Relaxed structures from a DFT study of Ga at the coincidence interface of Cu(111) with N-terminated WC-type TaN(0001)

They can include metastable forms and reference structures, such as a clean host or a free molecule. Learned potentials proposed many of the starting structures, and made any amorphous part.

A slab (Cu83GaN36Ta27), relaxed in r2SCAN with the first 30 atoms held:
147
Lattice="7.5849 4.3791 0 -7.5849 4.3791 0 0 0 35.15" pbc="T T F"
Ta 0.838 1.462 13.418
Ta -1.683 2.925 13.418
Ta 3.374 2.925 13.418
Ta -4.218 4.389 13.418
Ta 0.839 4.39 13.418
Ta 5.895 4.39 13.418
Ta -1.69 5.841 13.418
Ta 3.366 5.841 13.418
Ta 0.846 7.304 13.418
N -3.373 2.926 14.565
N 1.684 2.925 14.565
N -0.845 7.305 14.565
N -0.845 1.466 14.683
N -5.901 4.385 14.675
N -0.845 4.385 14.675
N 4.212 4.385 14.675
N -3.373 5.845 14.683
N 1.684 5.845 14.683
Cu 0.448 0.782 16.236
Cu -0.899 2.927 16.236
Cu 4.157 2.927 16.236
Cu -4.612 5.067 16.236
Cu 0.445 5.067 16.236
Cu 5.502 5.067 16.236
Cu -2.08 5.161 16.236
Cu 2.977 5.161 16.236
Cu 1.629 7.306 16.236
Cu -3.373 2.926 16.441
Cu 1.684 2.925 16.441
Cu -0.845 7.305 16.441
N -0.844 1.464 6.496
N -3.372 2.924 6.496
N 1.685 2.924 6.496
N -5.9 4.383 6.496
N -0.844 4.383 6.496
N 4.213 4.383 6.496
N -3.372 5.843 6.496
N 1.685 5.843 6.496
N -0.844 7.303 6.496
Ta 0.84 1.467 7.539
Ta -1.688 2.926 7.539
Ta 3.369 2.926 7.539
Ta -4.216 4.386 7.539
Ta 0.84 4.386 7.539
Ta 5.897 4.386 7.539
Ta -1.688 5.846 7.539
Ta 3.369 5.846 7.539
Ta 0.84 7.306 7.539
N -0.845 1.466 9.103
N -3.373 2.926 9.104
N 1.683 2.926 9.104
N -5.902 4.386 9.103
N -0.845 4.386 9.103
N 4.212 4.386 9.103
N -3.373 5.845 9.103
N 1.683 5.845 9.103
N -0.845 7.305 9.104
Ta 0.841 1.466 10.509
Ta -1.688 2.926 10.509
Ta 3.369 2.925 10.509
Ta -4.216 4.385 10.509
Ta 0.841 4.385 10.509
Ta 5.897 4.385 10.509
Ta -1.687 5.845 10.509
Ta 3.369 5.845 10.509
Ta 0.841 7.305 10.509
N -0.845 1.466 11.931
N -3.373 2.926 11.925
N 1.684 2.926 11.925
N -5.901 4.385 11.93
N -0.845 4.385 11.93
N 4.212 4.385 11.93
N -3.373 5.845 11.931
N 1.683 5.845 11.931
N -0.845 7.305 11.925
Cu -5.898 4.383 18.299
Cu -0.841 4.383 18.298
Cu 4.216 4.383 18.298
Cu -2.099 2.173 18.365
Cu 0.403 2.198 18.366
Cu 2.958 2.174 18.366
Cu -3.354 4.4 18.366
Cu 1.703 4.4 18.365
Cu 6.76 4.399 18.367
Cu -2.126 6.577 18.367
Cu 0.43 6.552 18.365
Cu 2.931 6.578 18.366
Cu -0.836 1.464 20.435
Cu 1.689 1.456 20.411
Cu -4.632 3.658 20.411
Cu -2.093 3.654 20.41
Cu 0.424 3.658 20.408
Cu 2.964 3.655 20.411
Cu 5.48 3.659 20.411
Cu -3.366 5.844 20.436
Cu -0.84 5.835 20.411
Cu 1.693 5.843 20.435
Cu 4.219 5.836 20.412
Cu 0.435 8.032 20.411
Cu 0.435 0.728 22.485
Cu -3.357 2.926 22.475
Cu -0.829 2.926 22.485
Cu 1.698 2.924 22.471
Cu 4.226 2.927 22.487
Cu -4.627 5.112 22.487
Cu -2.098 5.115 22.485
Cu 0.432 5.112 22.485
Cu 2.967 5.115 22.487
Cu 5.491 5.112 22.488
Cu -0.831 7.3 22.474
Cu 1.7 7.303 22.487
Cu -2.101 2.188 24.549
Cu 0.433 2.179 24.54
Cu 2.964 2.188 24.549
Cu -0.843 4.386 24.543
Cu 1.706 4.384 24.538
Cu 0.431 6.575 24.549
Cu -5.889 4.374 24.556
Cu -3.365 4.38 24.554
Cu 4.228 4.382 24.555
Cu 6.752 4.374 24.553
Cu -2.1 6.573 24.553
Cu 2.965 6.572 24.553
Cu -0.836 1.446 26.621
Cu 1.707 1.447 26.621
Cu 2.979 3.65 26.621
Cu 5.492 3.649 26.622
Cu -4.621 3.65 26.622
Cu -2.109 3.651 26.623
Ga 0.436 3.65 26.628
Cu -3.357 5.839 26.622
Cu 4.227 5.839 26.623
Cu -0.837 5.853 26.621
Cu 1.707 5.854 26.62
Cu 0.435 8.03 26.623
Cu 0.436 0.729 28.679
Cu -3.359 2.917 28.67
Cu -0.836 2.915 28.699
Cu 1.709 2.915 28.697
Cu 4.231 2.918 28.67
Cu -4.617 5.107 28.67
Cu -2.093 5.11 28.679
Cu 0.436 5.118 28.698
Cu 2.965 5.109 28.678
Cu 5.489 5.107 28.669
Cu -0.828 7.303 28.669
Cu 1.7 7.302 28.67
